{"compound": "AlSe2", "space_group": "P63/mmc", "method": "HSEsol", "calculated band gap [eV]": 0.0}
{"compound": "Pb3CdSe4", "space_group": "Amm2", "system": "under an applied pressure of 1 GPa", "method": "GW (G0W0 from HSE06)", "calculated band gap [eV]": 0.9}
{"compound": "C10H10Br2O2", "space_group": "Cc", "system": "under an applied pressure of 2 GPa", "method": "optB88-vdW", "calculated band gap [eV]": 1.5}
{"compound": "Fe5CoPd4", "space_group": "Cmmm", "method": "SCAN+rVV10", "calculated band gap [eV]": 0.0}
{"compound": "KAsHf2O6", "space_group": "Amm2", "system": "under an applied pressure of 6 GPa", "method": "PBEsol", "calculated band gap [eV]": 3.4}
{"compound": "Mn5Ni", "space_group": "P-62m", "method": "HSE06", "calculated band gap [eV]": 0.0}
{"compound": "Cd4Sb2Te", "space_group": "I4/mmm", "method": "HSE06", "calculated band gap [eV]": 0.0}
{"compound": "K2NiCl5", "space_group": "I4mm", "system": "at the lattice parameters of Rb2NiCl5", "method": "HSE06", "calculated band gap [eV]": 1.7}
{"compound": "Sr2Sc2O5", "space_group": "P4/mmm", "method": "PBEsol", "calculated band gap [eV]": 2.0}
{"compound": "NaRhF6", "space_group": "R-3", "system": "+1% biaxial strain in (0001), no Poisson relaxation", "method": "PBEsol", "calculated band gap [eV]": 0.0}
{"compound": "Cd3ZnSTe3", "space_group": "R3m", "method": "HSE06", "calculated band gap [eV]": 1.1}
{"compound": "HfZrI4Cl2", "space_group": "C2", "system": "+2% biaxial strain in the (001) plane", "method": "HSE06+D3(BJ)", "calculated band gap [eV]": 0.6}
{"compound": "HfAu4Cd", "space_group": "C2/m", "system": "at the lattice parameters of HfAu4Zn", "method": "r2SCAN", "calculated band gap [eV]": 0.0}
{"compound": "2H-CuAlO2", "space_group": "P63/mmc", "system": "+1.5% biaxial strain in the (10-10) plane", "method": "SCAN+rVV10", "calculated band gap [eV]": 2.0}
{"compound": "MnPt9Au2", "space_group": "P4/mmm", "system": "-0.75% equibiaxial strain in (100)", "method": "PBEsol+DMFT", "calculated band gap [eV]": 0.0}
{"compound": "Sc4BiSe3", "space_group": "Fmmm", "method": "HSEsol", "calculated band gap [eV]": 0.0}
{"compound": "Pb3Zn3SeTe5", "space_group": "Cm", "system": "at the lattice parameters of Pb3Cd3SeTe5", "method": "PBEsol", "remark": "doubtful: the gap is so narrow that the bands may be crossed or inverted", "calculated band gap [eV]": 0.1}
{"compound": "SrCaTi4O10", "space_group": "P1", "method": "HSE06", "calculated band gap [eV]": 4.6}
{"compound": "Ir4CoAl5", "space_group": "P4/mmm", "system": "+2.4% equibiaxial strain in (001)", "method": "PBEsol+DMFT", "calculated band gap [eV]": 0.0}
{"compound": "CdHg3S4", "space_group": "P-43m", "system": "+3% equibiaxial strain in (110)", "method": "PBEsol", "calculated band gap [eV]": 0.0}
{"compound": "Mg2PdAl", "space_group": "P4/mmm", "system": "[100] axis strained uniaxially by -3.6%", "method": "WC", "calculated band gap [eV]": 0.0}
{"compound": "Ag5FCl4", "space_group": "I4/mmm", "method": "HSE06@PBE", "calculated band gap [eV]": 1.8}
{"compound": "UNiSb", "space_group": "P63/mmc", "method": "HSE06", "calculated band gap [eV]": 0.0}
{"compound": "HfWO4", "space_group": "P4/nmm", "method": "LAK", "calculated band gap [eV]": 0.0}
{"compound": "Cs3Tl2GaO6", "space_group": "C2/m", "system": "+1.5% biaxial strain in the (010) plane", "method": "r2SCAN", "calculated band gap [eV]": 1.5}
{"compound": "SnPb7Se4Te4", "space_group": "Pm", "method": "HSE06", "calculated band gap [eV]": 0.7}
{"compound": "CH7N7O4", "space_group": "Pc", "system": "under an applied pressure of 2 GPa", "method": "HSE06+D3(BJ)", "calculated band gap [eV]": 3.6}
{"compound": "PdPtB", "space_group": "Cm", "method": "r²SCAN+rVV10", "calculated band gap [eV]": 0.0}
{"compound": "Y4Sb3S", "space_group": "Pmm2", "system": "+1.5% equibiaxial strain in (100)", "method": "HSE12s", "calculated band gap [eV]": 0.0}
{"compound": "Y2S3", "space_group": "Fddd", "system": "+1% equibiaxial strain in (001)", "method": "HSE06", "calculated band gap [eV]": 2.8, "measured": "unstrained Y2S3 (monoclinic, P21/m): band gap 2.58 eV"}
{"compound": "Mn3Al2B2", "space_group": "Cmmm", "system": "opposite spins on successive (001) layers", "method": "r2SCAN", "calculated band gap [eV]": 0.0}
{"compound": "In3B2As4Sb", "space_group": "Cm", "method": "PBEsol+D3(BJ)", "calculated band gap [eV]": 0.0}